| Crystal | Symmetry | Theory | Maximum atom-resolved spin moment [μ_B] |
|---|---|---|---|
| RbMnVF6 | P312 | EV93 | 4.573 |